{"compound": "Sc5TaC4", "space_group": "C2/m", "method": "r²SCAN", "ratio of the second-greatest to the greatest of the three principal plasma energies": 0.90, "share of sunlight that a flat surface absorbs [%]": 53, "transmittance of daylight through a film 10 nm thick [%]": 38, "plasmonic quality −ε1/ε2 at 633 nm": 0.08, "reflectance at 633 nm [%]": 50, "contrast of the reflectance between polarisations at 633 nm [points]": 6}
{"compound": "W2Ta5", "space_group": "R-3m, No. 166", "method": "r²SCAN", "ratio of the second-greatest to the greatest of the three principal plasma energies": 1, "share of sunlight that a flat surface absorbs [%]": 35, "transmittance of daylight through a film 200 nm thick [%]": 0.00, "plasmonic quality −ε1/ε2 at 555 nm": 0.00, "reflectance at 555 nm [%]": 49, "contrast of the reflectance between polarisations at 555 nm [points]": 4}
{"compound": "ZrTi3N", "space_group": "Pm-3m", "method": "r²SCAN", "ratio of the second-greatest to the greatest of the three principal plasma energies": 1, "share of sunlight that a flat surface absorbs [%]": 41, "transmittance of daylight through a film 10 nm thick [%]": 20, "plasmonic quality −ε1/ε2 at 633 nm": 0.00, "reflectance at 633 nm [%]": 54, "contrast of the reflectance between polarisations at 633 nm [points]": 0}
{"compound": "CuPd6Zr", "space_group": "P4/mmm, No. 123", "method": "r²SCAN", "ratio of the second-greatest to the greatest of the three principal plasma energies": 1, "share of sunlight that a flat surface absorbs [%]": 41, "transmittance of daylight through a film 200 nm thick [%]": 0.00, "plasmonic quality −ε1/ε2 at 555 nm": 0.00, "reflectance at 555 nm [%]": 57, "contrast of the reflectance between polarisations at 555 nm [points]": 4}
{"compound": "BaCu4O4", "space_group": "P4/nbm", "method": "r²SCAN", "ratio of the second-greatest to the greatest of the three principal plasma energies": 1, "share of sunlight that a flat surface absorbs [%]": 79, "transmittance of daylight through a film 10 nm thick [%]": 77, "plasmonic quality −ε1/ε2 at 633 nm": 0.00, "reflectance at 633 nm [%]": 21, "contrast of the reflectance between polarisations at 633 nm [points]": 6}
{"compound": "AlHf3C2 MAX phase", "method": "r2SCAN+rVV10", "ratio of the second-greatest to the greatest of the three principal plasma energies": 1, "share of sunlight that a flat surface absorbs [%]": 49, "transmittance of daylight through a film 10 nm thick [%]": 28, "plasmonic quality −ε1/ε2 at 633 nm": 0.00, "reflectance at 633 nm [%]": 46, "contrast of the reflectance between polarisations at 633 nm [points]": 12}
{"compound": "Mo3W2Si3", "space_group": "Ibam, No. 72", "method": "r²SCAN", "ratio of the second-greatest to the greatest of the three principal plasma energies": 0.96, "share of sunlight that a flat surface absorbs [%]": 38, "transmittance of daylight through a film 200 nm thick [%]": 0.00, "plasmonic quality −ε1/ε2 at 555 nm": 0.00, "reflectance at 555 nm [%]": 53, "contrast of the reflectance between polarisations at 555 nm [points]": 6}
{"compound": "Ti2Mo4Si5", "space_group": "Ibam", "method": "r²SCAN", "ratio of the second-greatest to the greatest of the three principal plasma energies": 0.58, "share of sunlight that a flat surface absorbs [%]": 45, "transmittance of daylight through a film 200 nm thick [%]": 0.00, "plasmonic quality −ε1/ε2 at 555 nm": 0.00, "reflectance at 555 nm [%]": 50, "contrast of the reflectance between polarisations at 555 nm [points]": 7}
{"compound": "C14 Laves phase Re2Lu", "method": "r²SCAN", "ratio of the second-greatest to the greatest of the three principal plasma energies": 0.85, "share of sunlight that a flat surface absorbs [%]": 37, "transmittance of daylight through a film 200 nm thick [%]": 0.00, "plasmonic quality −ε1/ε2 at 555 nm": 0.27, "reflectance at 555 nm [%]": 63, "contrast of the reflectance between polarisations at 555 nm [points]": 3}
{"compound": "Bi2NiTi4", "space_group": "I4/mcm, No. 140", "method": "r²SCAN", "ratio of the second-greatest to the greatest of the three principal plasma energies": 1, "share of sunlight that a flat surface absorbs [%]": 45, "transmittance of daylight through a film 200 nm thick [%]": 0.00, "plasmonic quality −ε1/ε2 at 555 nm": 0.00, "reflectance at 555 nm [%]": 51, "contrast of the reflectance between polarisations at 555 nm [points]": 2}
{"compound": "hafnium silicon telluride", "space_group": "P4/nmm, No. 129", "method": "r²SCAN", "ratio of the second-greatest to the greatest of the three principal plasma energies": 1, "share of sunlight that a flat surface absorbs [%]": 55, "transmittance of daylight through a film 10 nm thick [%]": 35, "plasmonic quality −ε1/ε2 at 633 nm": 0.00, "reflectance at 633 nm [%]": 37, "contrast of the reflectance between polarisations at 633 nm [points]": 1}
{"compound": "Zr3As", "space_group": "P4_2/n, No. 86", "method": "r²SCAN", "ratio of the second-greatest to the greatest of the three principal plasma energies": 0.74, "share of sunlight that a flat surface absorbs [%]": 43, "transmittance of daylight through a film 10 nm thick [%]": 24, "plasmonic quality −ε1/ε2 at 633 nm": 0.038, "reflectance at 633 nm [%]": 56, "contrast of the reflectance between polarisations at 633 nm [points]": 3}
{"compound": "Al4NiEr", "space_group": "Cmcm, No. 63", "method": "r²SCAN", "ratio of the second-greatest to the greatest of the three principal plasma energies": 0.88, "share of sunlight that a flat surface absorbs [%]": 38, "transmittance of daylight through a film 10 nm thick [%]": 17, "plasmonic quality −ε1/ε2 at 633 nm": 0.00, "reflectance at 633 nm [%]": 57, "contrast of the reflectance between polarisations at 633 nm [points]": 4}
{"compound": "Ta5ZrC5", "space_group": "C2/m, No. 12", "method": "r²SCAN", "ratio of the second-greatest to the greatest of the three principal plasma energies": 0.97, "share of sunlight that a flat surface absorbs [%]": 46, "transmittance of daylight through a film 10 nm thick [%]": 24, "plasmonic quality −ε1/ε2 at 633 nm": 0.00, "reflectance at 633 nm [%]": 49, "contrast of the reflectance between polarisations at 633 nm [points]": 6}
{"compound": "Ni5Co3", "space_group": "P2/m, No. 10", "method": "r²SCAN", "ratio of the second-greatest to the greatest of the three principal plasma energies": 0.95, "share of sunlight that a flat surface absorbs [%]": 28, "transmittance of daylight through a film 10 nm thick [%]": 18, "plasmonic quality −ε1/ε2 at 633 nm": 0.45, "reflectance at 633 nm [%]": 66, "contrast of the reflectance between polarisations at 633 nm [points]": 2}
{"compound": "Fe4NbMg", "space_group": "F-43m, No. 216", "method": "r²SCAN", "ratio of the second-greatest to the greatest of the three principal plasma energies": 1, "share of sunlight that a flat surface absorbs [%]": 40, "transmittance of daylight through a film 10 nm thick [%]": 19, "plasmonic quality −ε1/ε2 at 633 nm": 0.00, "reflectance at 633 nm [%]": 56, "contrast of the reflectance between polarisations at 633 nm [points]": 0}
{"compound": "Nb2Te", "space_group": "C2/m, No. 12", "method": "r²SCAN", "ratio of the second-greatest to the greatest of the three principal plasma energies": 0.99, "share of sunlight that a flat surface absorbs [%]": 43, "transmittance of daylight through a film 10 nm thick [%]": 21, "plasmonic quality −ε1/ε2 at 633 nm": 0.00, "reflectance at 633 nm [%]": 55, "contrast of the reflectance between polarisations at 633 nm [points]": 5}
{"compound": "SnPd5Se2", "space_group": "I4/mmm, No. 139", "method": "r2SCAN+rVV10", "ratio of the second-greatest to the greatest of the three principal plasma energies": 1, "share of sunlight that a flat surface absorbs [%]": 41, "transmittance of daylight through a film 10 nm thick [%]": 18, "plasmonic quality −ε1/ε2 at 633 nm": 0.00, "reflectance at 633 nm [%]": 58, "contrast of the reflectance between polarisations at 633 nm [points]": 5}
{"compound": "Bi2Ni2Pr", "space_group": "P4/nmm, No. 129", "method": "r²SCAN", "ratio of the second-greatest to the greatest of the three principal plasma energies": 1, "share of sunlight that a flat surface absorbs [%]": 44, "transmittance of daylight through a film 200 nm thick [%]": 0.00, "plasmonic quality −ε1/ε2 at 555 nm": 0.10, "reflectance at 555 nm [%]": 52, "contrast of the reflectance between polarisations at 555 nm [points]": 3}
{"compound": "Ba2SnBi2", "space_group": "Immm", "method": "r2SCAN+rVV10", "ratio of the second-greatest to the greatest of the three principal plasma energies": 0.63, "share of sunlight that a flat surface absorbs [%]": 53, "transmittance of daylight through a film 200 nm thick [%]": 0.00, "plasmonic quality −ε1/ε2 at 555 nm": 0.00, "reflectance at 555 nm [%]": 49, "contrast of the reflectance between polarisations at 555 nm [points]": 35}
{"compound": "Hg8Sm3", "space_group": "R-3m, No. 166", "method": "r2SCAN+rVV10", "ratio of the second-greatest to the greatest of the three principal plasma energies": 1, "share of sunlight that a flat surface absorbs [%]": 36, "transmittance of daylight through a film 10 nm thick [%]": 20, "plasmonic quality −ε1/ε2 at 633 nm": 0.27, "reflectance at 633 nm [%]": 62, "contrast of the reflectance between polarisations at 633 nm [points]": 6}
{"compound": "AuCu5", "space_group": "Cmmm, No. 65", "method": "r²SCAN", "ratio of the second-greatest to the greatest of the three principal plasma energies": 0.97, "share of sunlight that a flat surface absorbs [%]": 20, "plasmonic quality −ε1/ε2 at 1064 nm": 6.59, "reflectance at 1064 nm [%]": 96, "contrast of the reflectance between polarisations at 1064 nm [points]": 0}
{"compound": "AlMg3La4", "space_group": "R-3m, No. 166", "method": "r²SCAN", "ratio of the second-greatest to the greatest of the three principal plasma energies": 1, "share of sunlight that a flat surface absorbs [%]": 40, "transmittance of daylight through a film 10 nm thick [%]": 22, "plasmonic quality −ε1/ε2 at 633 nm": 0.23, "reflectance at 633 nm [%]": 60, "contrast of the reflectance between polarisations at 633 nm [points]": 1}
{"compound": "Bi2RhCa", "space_group": "P4/nmm, No. 129", "method": "r²SCAN", "ratio of the second-greatest to the greatest of the three principal plasma energies": 1, "share of sunlight that a flat surface absorbs [%]": 35, "transmittance of daylight through a film 10 nm thick [%]": 36, "plasmonic quality −ε1/ε2 at 633 nm": 0.64, "reflectance at 633 nm [%]": 64, "contrast of the reflectance between polarisations at 633 nm [points]": 21}